Computed values

Compound; Space group; Functional; Result
cesium sodium vanadium oxide (CsNaV2O6); I4/mmm; r²SCAN; K_0 27 GPa
Mn4AsBr5; I41/a; r²SCAN+U+rVV10; "density 3.94 g cm⁻³; E_hull (compound itself excluded from the hull) 57 meV atom⁻¹"
Ti2VIr3Ga3 intermetallic; P63/mmc; GGA-PBE; E_form -0.60 eV/atom
Fe3Rh7; Cmmm; r²SCAN; energetic preference for ferromagnetism over the lowest-lying alternative ordering -13 meV per magnetic atom